Co2NbSi4Ta in P-4m2, no. 115
functional: AM05
formation energy from the elements: -0.42 eV per atom